{"compound": "NaFrBr2", "space_group": "P4/nmm", "method": "r2SCAN+rVV10", "distance to the next valence band [eV]": 0.00}
{"compound": "CaHoCuSe3", "space_group": "Cmcm", "method": "DFT (r2SCAN)", "distance to the next valence band [eV]": 0.00}
{"compound": "CdDy2Ge4O12", "space_group": "P-1", "method": "DFT (r2SCAN)", "distance to the next valence band [eV]": 0.13}
{"compound": "RbCs5H6", "space_group": "C2/m", "method": "r2SCAN+rVV10", "distance to the next valence band [eV]": 0.25}
{"compound": "C4H16Br6N2Sn", "space_group": "Pnnm", "method": "r2SCAN+rVV10", "distance to the next valence band [eV]": 0.00}
{"compound": "Cs2Sn(NH2)6", "space_group": "P-3", "method": "r2SCAN+rVV10", "distance to the next valence band [eV]": 0.00}
{"compound": "Fr4ZnP2", "space_group": "R-3m", "method": "r2SCAN+rVV10", "distance to the next valence band [eV]": 0.27}
{"compound": "TiS2O6", "space_group": "P21/c", "method": "r2SCAN+U", "distance to the next valence band [eV]": 0.12}
{"compound": "CuScSnTe3", "space_group": "Pnma", "method": "r2SCAN+rVV10", "distance to the next valence band [eV]": 0.07}
{"compound": "SrHClF2", "space_group": "P21/m", "method": "DFT (r2SCAN)", "distance to the next valence band [eV]": 0.00}
{"compound": "Zn3YAs3", "space_group": "P63/mmc", "method": "DFT (r2SCAN)", "distance to the next valence band [eV]": 0.00}
{"compound": "Pr3CBr5", "space_group": "P-1", "method": "r2SCAN+rVV10", "distance to the next valence band [eV]": 1.26}
{"compound": "SiBrCl", "space_group": "Cc", "method": "r2SCAN+rVV10", "distance to the next valence band [eV]": 1.54}
{"compound": "TcAgO4Br", "space_group": "C2/m", "method": "DFT (r2SCAN)", "distance to the next valence band [eV]": 0.30}
{"compound": "C19H19NS", "space_group": "P21", "method": "r2SCAN+rVV10", "distance to the next valence band [eV]": 0.00}
{"compound": "Ba6P3N", "space_group": "R-3", "method": "r2SCAN+rVV10", "distance to the next valence band [eV]": 0.03}
{"compound": "C10H18N2O7", "space_group": "Pc", "method": "r2SCAN+rVV10", "distance to the next valence band [eV]": 0.00}
{"compound": "Bi2TmO4Cl", "space_group": "P4/mmm", "method": "DFT (r2SCAN)", "distance to the next valence band [eV]": 0.69}
{"compound": "LiSrIBr2", "space_group": "P21/m", "method": "r2SCAN+rVV10", "distance to the next valence band [eV]": 0.07}
{"compound": "BaTeO3", "space_group": "P21/c", "method": "r2SCAN+rVV10", "distance to the next valence band [eV]": 0.00}
{"compound": "Sr2SmSbO6", "space_group": "P21/c", "method": "DFT (r2SCAN)", "distance to the next valence band [eV]": 0.00}
{"compound": "SeF", "space_group": "P1", "method": "r2SCAN+rVV10", "distance to the next valence band [eV]": 0.49}
{"compound": "GeN2H4F2", "space_group": "C2/m", "method": "r2SCAN+rVV10", "distance to the next valence band [eV]": 0.95}
{"compound": "perovskite MgNaH3", "method": "DFT (r2SCAN)", "distance to the next valence band [eV]": 0.34}